r²SCAN+rVV10 run on Li2HgSiSe4 (I-4) finished: elastic shear modulus = 15 GPa, Young's modulus (Y) = 39 GPa
DFT (r2SCAN) run on In2PbSnBi2 (P-6m2), (21-30) surface finished: surface energy per unit area = 0.34 J/m^2
DFT (r2SCAN) run on Co4Sn6Te3S3 (R3), (01-12) surface, no spin (remark: may be polar) finished: surface energy per unit area = 0.82 J/m^2
r²SCAN+U run on LiGaCr4O8 (F-43m), (311) surface (remark: may be polar) finished: surface energy per unit area = 1.63 J/m^2
r²SCAN+rVV10 run on MgNbRuIn (F-43m) finished: V/N = 16.7 Å^3/atom
r²SCAN with independent particles and HSE06's gap, at 589 nm run on Ga3BN4 (Cm) finished: Δn at 589 nm (for hν < direct E_g) = 0.042, index of refraction at λ = 589 nm (if hν is below the direct bandgap) = 2.28
DFT (r2SCAN) run on Ta16CuGa7C4 (R3m), (01-15) surface finished: surface energy per unit area = 2.58 J/m^2
DFT (r2SCAN) run on Ti5NbC6 (C2/m) finished: bulk elastic modulus = 272 GPa